Computed values

1. monoclinic arsenic telluride (100) covered by AlB2-type ThNi2(10-11): r2SCAN+rVV10 (remark: this method failed a lab check: work of separation) ideal work of separation (W_sep) 2.10 J m⁻²